Computed values

Crystal, Space group, Theory, Result
SrCa3(CO3)4, R32, r2SCAN shifted to the HSE06 gap, "E_onset (direct absorption, α = 10/μm) 8.28 eV"
NaInTe, Cmcm, r2SCAN+rVV10 shifted to the HSE06 gap, "E_onset (direct absorption, α = 10/μm) 1.11 eV; linear absorption coefficient (direct transitions, 589 nm) 8.8 per μm"
C28H37N3O9, P1, r2SCAN+rVV10 shifted to the HSE06 gap, "E_onset (direct absorption, α = 10/μm) 4.33 eV"
MgMn5Ti(PO4)6, P1, r2SCAN+U shifted to the HSE06 gap, "E_onset (direct absorption, α = 10/μm) 4.08 eV"
Cs3TlNp2Se6, C2/m, r2SCAN+rVV10 shifted to the HSE06 gap, "E_onset (direct absorption, α = 10/μm) 2.77 eV"
EuSc2Se4, Pnma, r2SCAN shifted to the HSE06 gap, "E_onset (direct absorption, α = 10/μm) 1.88 eV"
RbKSnBr4, I4mm, r2SCAN+rVV10 shifted to the HSE06 gap, "E_onset (direct absorption, α = 10/μm) 2.00 eV"
FeTi(PO4)2, P1, r2SCAN+U shifted to the HSE06 gap, "E_onset (direct absorption, α = 10/μm) 3.90 eV"
RhSnF6, P-1, r2SCAN shifted to the HSE06 gap, "E_onset (direct absorption, α = 10/μm) 5.73 eV"
RaAm(PO4)2, C2/c, r2SCAN shifted to the HSE06 gap, "E_onset (direct absorption, α = 10/μm) 2.71 eV"
Cs4VS4, P42/nmc, r2SCAN+rVV10 shifted to the HSE06 gap, "E_onset (direct absorption, α = 10/μm) 3.61 eV"
Pb2NiPaS5, Cmc21, r2SCAN shifted to the HSE06 gap, "E_onset (direct absorption, α = 10/μm) 1.82 eV"
Cs2V2O(PO4)2, P-1, r2SCAN+U shifted to the HSE06 gap, "E_onset (direct absorption, α = 10/μm) 5.79 eV"
RaLuFe4O7, P1, r2SCAN+U shifted to the HSE06 gap, "E_onset (direct absorption, α = 10/μm) 2.70 eV"
C22H26Cl2N6Pd, P-1, r2SCAN+rVV10 shifted to the HSE06 gap, "E_onset (direct absorption, α = 10/μm) 4.75 eV"
BiH4Cl, P21/m, r2SCAN+rVV10 shifted to the HSE06 gap, "E_onset (direct absorption, α = 10/μm) 2.51 eV; linear absorption coefficient (direct transitions, 589 nm) 5.2 per μm"
Ca7V3N9, P21/m, r2SCAN shifted to the HSE06 gap, "E_onset (direct absorption, α = 10/μm) 1.78 eV"